Simulation summary

compound, space group, system, theory, remark, result
(0001) face of β-Si₃N₄ bearing 6.0 NH₂ and 6.0 NH per 100 Å², -, "reaction N-H* + SiH2(NMe2)2 → N-SiH2(NMe2)* + HNMe2 (first ligand exchange), 1.50 nm² cell", RPBE//r2SCAN+rVV10, not checked against measurements, reactant adsorption energy (negative if bound) 0.46 eV; ΔE_rxn (separated reactants → separated products) 0.05 eV; overall reaction energy at the most favourable site found (isolated reactants → isolated products) 0.06 eV; reaction energy from isolated reactants to adsorbed products (before desorption) 0.30 eV; gaseous product desorption energy -0.25 eV
"t-Hf₀.₅Zr₀.₅O₂ (101) slab in vacuum (P42/nmc, 6 cation layers)", -, "indexed on a 3.6 × 3.6 × 5.2 Å cell, Hf and Zr in alternate planes, bare, doped with 1 Be for Hf and 1 O vacancy per 45 Å² cell, dopants in the middle layers", r2SCAN+rVV10, not checked against measurements; the doped film is only metastable, average ECN of Be 4.0; mean distance from Be to its bonded neighbours 1.693 angstrom; average Bader effective charge of Be 1.74 e; minimum distance r_min from Be to the O vacancy site 2.85 angstrom; average change in bond vectors far from the dopants 0.16 angstrom
the reaction Co(CO)4* → Co(CO)3* + CO* on Si-terminated CoSi2(111) precovered with 5.4 Co per nm², -, 1.12 nm² cell, harmonic transition-state theory on RPBE//rev-vdW-DF2, "the program warned about an electronic state; no saddle, as the path falls straight to the products; may be too fast, as any rise to the separated fragments isn't counted", "log10 γ at 300 °C, γ = reaction probability per gas-surface collision 0.0"
bare β-Ga₂O₃ (010) surface, -, "Cl atom (in BCl2; bonded to B) of reacted BCl3 (split into BCl2 (on Ga and O) and Cl (on Ga)), coverage 0.73 per nm²", r2SCAN on r2SCAN+rVV10 geometries, "the surface is metastable, as it has a lower form; other products may be lower", "atoms-in-molecules (AIM) charge on Cl in the ground state -0.70 e; Bader charge on Cl in the core-hole state, including the charge of the hole 0.05 e; number of electrons gained by the adsorbate on core-hole formation from Bader analysis, which overestimates the charge transfer 0.19"
an O vacancy with added Cl near the interface of amorphous HfO2 on amorphous InGaZnO4, -, 0.0 Å into the amorphous HfO2 from interface 1, r2SCAN, one site in one model; includes a wider rearrangement of the stack; a lower structure may be missing; not checked against measurements, "E_reaction (passivation, Cl₂ reservoir) at EF = E_midgap of amorphous InGaZnO₄, negative for exothermic -1.38 eV; passivation reaction energy with HCl as source and 1/2 H₂ as by-product, EF at mid-gap of amorphous InGaZnO₄ (negative if exothermic) -0.42 eV"
"In-Ga-Zn oxide (amorphous, 2:1:1 metal atomic ratio)", -, "O atom (neighbours Ga at 1.85 Å (which has 3 O), Zn at 1.93 Å (5 O), In at 2.07 Å (5 O); 2.33 Å from the defect) at an O vacancy (charge 0; the missing O was bonded to 1 In and 2 Ga; nearest metals Ga at 1.1 Å, Ga at 1.7 Å, In at 2.6 Å, In at 3.0 Å and Zn at 3.3 Å)", LAK on r2SCAN geometries, "such values missed their lab check; a learned potential made the glass; the sign means little, as η is near 1", ¹⁷O quadrupolar coupling constant C_Q -2.20 MHz; asymmetry parameter of the nuclear quadrupole interaction 0.86
TiSi₂, Cmcm, "Hf_Si center, the lowest of the inequivalent sites", r2SCAN, -, Bader charge on Hf 0.91 e; Hf magnetic moment 0 Bohr magnetons; relaxation volume 13.2 Å3; shortest Hf-Si interatomic distance 2.67 angstrom; shortest Hf-Ti interatomic distance 2.71 angstrom
amorphous In-Ga-Zn oxide (In:Ga:Zn = 1:3:6), -, "H atom (neighbours Zn at 1.73 Å (which has 3 O), In at 1.88 Å (5 O); nearest O at 2.55 and 2.67 Å) at an O vacancy with one H 2.3 Å away (charge -1; as H on metal; the missing O was bonded to 1 Ga and 3 Zn; the metals nearest to the vacant site are Ga at 1.5 Å, Zn at 1.7 Å, Zn at 1.7 Å, Zn at 2.6 Å and In at 3.4 Å)", r2SCAN, "such values missed their lab check, which had only other elements; a learned potential made the glass; metals trap two of the electrons, and in HSE06 such forms are almost never as stable as charge +1", ²H quadrupole coupling C_Q (eQV_zz/h) 0.063 MHz; asymmetry parameter of the nuclear quadrupole interaction 0.10
HF₂⁻-mediated Si–N bond scission in the SiCN model cluster SiF₃-N(CH₃)₂ in water, -, "3 further explicit waters, etchant at 1 mol/L, associative path", ωB97M-V/SMD//B3LYP-D4, this method missed its lab check; the change with temperature is unreliable; ωB97M-V's Si-N barriers are far below those from measured etch rates, Gibbs free energy barrier at 80 °C (largest rise from the reactants or any preceding minimum) 57.5 kJ mol⁻¹; log10(k_Eyring/s⁻¹) per bond at 80 °C with 1 mol/L etchant 4.4
adsorbate-free Ir(111), -, "band of the symmetric Ir-Si stretch of Si bonded to two C and two Ir (mixed with the skeletal bend at Si bonded to two C and two Ir; one mode per cell) at the reacting site after the step SiMe3* → SiMe2* + Me* (earlier: SiMe3(NMe2) dissociates at its bond to NMe2), 1.0 nm² cell", r2SCAN+rVV10, the product may have lower forms, mean length of the bonds involved in the stretch 2.372 angstrom; Cartesian interatomic force constant along the bond 7.1 eV/Å²; relative weight of the specified vibration in the band 46 %
"hydroxylated wurtzite ZnO(0001), with 5.6 bridging OH per nm²", -, "surface O atom (bonded to Zn, and to Si of the adsorbate; 0.1 Å above the adsorbate-free surface's top heavy atom) beside the adsorbed product of the step O-H* + SiH(NMe2)3 → O-SiH(NMe2)2* + HNMe2, coverage 0.92 per nm²", r2SCAN on r2SCAN+rVV10 geometries, the slab has an unscreened polarization field; the product may have lower forms, "atoms-in-molecules (AIM) charge on O in the ground state -1.51 e; Bader charge on O in the core-hole state, including the charge of the hole -0.90 e"
S replacing one Se atom in isolated 1L puckered GeSe, -, -, rev-vdW-DF2, not checked against measurements, neutral formation energy from α-S and solid Se -0.15 eV
nitrided SiO₂ layer on the basal faces of 4H-SiC, -, "Si atom (bonded to 2 O at 1.64 to 1.66 Å, 1 C at 2.00 Å and 1 Si at 2.53 Å; 1.4 Å from the defect's centre; 1.3 Å into the amorphous SiO2 from the interface at the C face (000-1) of 4H-SiC) at an O vacancy (charge 0; 1.5 Å into the amorphous SiO2 from the interface at the C face (000-1) of 4H-SiC) in a stack", HSE06 ΔSCF, atoms' shifts narrowly missed their lab check; one small model of the interface; the frozen core made Si's shifts 12% too large in test molecules; includes this model's interface dipole, EB(Si 2p) − ⟨EB⟩(Si 2p inside defect-free 4H-SiC) 1.57 eV
tetragonal Hf₀.₅Zr₀.₅O₂ in P42/nmc with La at 6.25% and Gd at 6.25% of the cation sites and O vacancies at 3.12% of the O sites for charge neutrality, -, "stress-free, one quasi-random Hf14Zr14La2Gd2O62 cell", PBEsol, not checked against measurements, "shortest axis of the pseudocubic unit cell 5.122 angstrom; pseudocubic lattice parameter bpc, with apc ≤ bpc ≤ cpc 5.123 angstrom; length of the longest pseudocubic cell edge 5.165 angstrom"
clean Ge(100)-p(2×2) with buckled dimers, -, "surface Ge atom (bonded to 3 Ge, and to Al of the adsorbate; 0.3 Å below the adsorbate-free surface's top heavy atom) beside intact adsorbed AlMe2Cl, coverage 0.78 per nm²", r2SCAN on r2SCAN+rVV10 geometries, "at best metastable, as a reacted form is lower", "atoms-in-molecules (AIM) charge on Ge in the ground state -0.37 e; Bader charge on Ge in the core-hole state, including the charge of the hole -0.59 e"
wurtzite GaN, -, "Fᵢ–Zn_Ga pair, charge 0, C1 symmetry, local vibrational mode: the 2nd highest of 2, mainly a stretch of Zn-F, in a phonon gap", RPBE at r2SCAN's lattice, "its lab check passed, but had no case like this; the structure may be metastable in r2SCAN", harmonic wavenumber for a supercell of 72 lattice sites with single-k-point sampling 385 cm-1